Within r²SCAN+D3(BJ), hexagonal BaSb2 (barium antimonide) [P6/mmm] is found to have a DOS within ~0.2 eV of EF of 0.546 states/eV per atom and an average Fermi velocity of 4.758 10⁵ m/s.
orthorhombic Hf2SiGe [Pmmm] was studied in LAK, where its volume equals 18.6 Å³/atom.
Within DFT-PBE, monoclinic In4P2AsSb [Pm] is found to have a cell length a of 7.577 Å, a unit cell dimension b of 4.369 Å, a cell length c of 7.594 Å, a density ρ of 5.025 g cm⁻³, an average nearest-neighbor distance ⟨dNN⟩ of 2.630 Å and a conventional-cell β of 109.3 deg.
Within MACE-MPA-0 (machine-learned potential), rhombohedral intermetallic PtAu [R-3m] is found to have a volume of 16.7 Å³/atom.
Within DFT (LDA), orthorhombic intermetallic Co2FeAl [Cmcm] is found to have a net spin moment of 1.24 μB/atom. Experimentally, Co2FeAl (Fm-3m) has a saturation moment per atom of 1.32 μB (low temperature compared to Tc, SQUID magnetometry).
orthorhombic InAl5As6 (indium aluminum arsenide) [Pmm2] was studied in DFT-r2SCAN, where its volume equals 23.7 Å³/atom.
Within DFT-PBE, rhombohedral GeSb2Se4 [R-3m] (biaxial ε∥ = -1.5%, (0001) plane) is found to have a computed band-gap energy of 0.00 eV.
orthorhombic intermetallic NbRuRhCo [Pmmm] (biaxial ε∥ = +3%, (001) plane) was studied in PET-OMat-S (machine-learned potential), where its volume equals 14.4 Å³/atom.
Within DFT-PBEsol, Mn3Co6Ga2Si [I4/mmm] is found to have an E_form of -0.34 eV atom⁻¹.
rhombohedral BiSbO3 [R-3] was studied in DFT-PBEsol, where its directional harmonic mean hole mass ⟨1/mh*⟩⁻¹ equals 1.251 mₑ.
Within PBE+D3, trigonal CdZnS2 (cadmium zinc sulfide) [P3m1] is found to have a volume of 22.3 Å³/atom.
Within DFT-PBE, rhombohedral Ga2LuAlO6 (gallium lutetium aluminum oxide) [R3] (+2% uniaxial strain parallel to [0001]) is found to have a volume of 10.7 Å³/atom.
Within DFT-PBE, orthorhombic intermetallic Pt3Cu [Pmmm] (external pressure of 2.5 GPa) is found to have a softest optical mode frequency at q = 0 (negative if unstable) of 67.20 cm^-1.
Within DFT-PBEsol, trigonal SnGe2SiO8 [P3] (external pressure of 10 GPa) is found to have a volume of 15.5 Å³/atom.
Within DFT-PBEsol, orthorhombic W10GeSi5 [Fmm2] (+3.6% uniaxial strain parallel to [010]) is found to have a volume of 14.6 Å³/atom.
Within PW91, B2 MgAg [Pm-3m] is found to have a DOS within ~0.2 eV of EF of 0.287 states/eV per atom and an average Fermi velocity of 12.64 10⁵ m/s.